With r²SCAN+rVV10, we obtain for the (150) surface of Ge2Te2Se (Cmc21) a surface energy of 0.30 J/m².
With r2SCAN, we obtain for MnCo (110) (#221) a work function of 4.35 eV.
Calculations on L10 TiGa (#123) (spin polarisation off) with r2SCAN yield a density of 6.33 g/cm³, a cohesive energy of 4.29 eV/atom and a states at Fermi level of 0.611 per eV per atom.
Calculations on CdAlSbS (Pna21) with HSE06 yield a computed least direct gap of 2.04 eV and a computed band gap with spin-orbit coupling of 1.95 eV.
Calculations on Hf2GaN (#194) with r2SCAN yield a density of 11.90 g/cm³, a cohesive energy of 6.30 eV/atom and a states at Fermi level of 0.287 per eV per atom.
With vdW-DF3-opt2, we obtain for RbKO (#166) a density of 3.33 g/cm³ and an energy above competing phases of 5 meV/atom.
Calculations on MoSi2-type Hf2Cu (110) with r2SCAN yield a surface energy of 2.09 J/m².
Calculations on AsTe (Fm-3m) with r²SCAN+rVV10 yield a density of 6.63 g/cm³, an energy above competing phases of 125 meV/atom, a cohesive energy of 2.66 eV/atom and a states at Fermi level of 0.48 per eV per atom.